Calculated properties

Calculations on the band of the bend of CH bonded to two C (mixed with the motion of the slab's own bonds; the 8th highest in wavenumber of 8 such; one mode per cell) at the reacting site after the step O-H* + SiPh(OMe)3 → O-SiPh(OMe)2* + MeOH on Q³ α-cristobalite SiO$_{2}$(101) surface (4.9 SiOH nm⁻²) (cell covering 1.6 square nanometres) with r²SCAN+rVV10 (remark: such values missed their lab check in r2SCAN+rVV10; the product may have lower forms; less sure, as it couples to atoms that were held) yield a ν̃_harm of 718 1/cm.